We ran r2SCAN meta-GGA on interstitial H near the interface of nitrided SiO2 on Si0.75Ge0.25(110) strained to Si (within amorphous SiO2, 5.1 Å off interface 2, attached to 1 O in charge state q = +1, to 1 Si in charge state q = -1) (remark: one site in one model; one charge is only metastable; its depth differs with its charge; the same calculation in HSE06 missed its lab check) and found that its E(+1/0) − E_V, with E_V of Si0.75Ge0.25 is 1.10 eV and its E(0/-1) − E_V, with E_V of Si0.75Ge0.25 is -0.74 eV.

We ran TASK on Ti on Si's site near the interface of pseudomorphic Si0.75Ge0.25 on Si(001) (2.0 Å into the Si from interface 1, Si coordination 4) (remark: one site in one model) and found that its E(0/-1) − E_V, with E_V of Si0.75Ge0.25 is 0.63 eV.

When P on Si's site with added H near the interface of HfO2/SiO2 on Si0.75Ge0.25(001) strained to Si (2.1 Å into the Si0.75Ge0.25 from interface 1, the upper (001) face of Si0.75Ge0.25 against SiO2) is calculated with r2SCAN meta-GGA (remark: one site in one model; one charge is only metastable; a lower electronic state wasn't relaxed; includes a wider rearrangement of the stack; its depth differs with its charge; the same calculation in HSE06 missed its lab check), the E(+2/+1) − E_V, with E_V of Si0.75Ge0.25 is -0.20 eV and the E(+2/0) − E_V, with E_V of Si0.75Ge0.25 is -0.56 eV.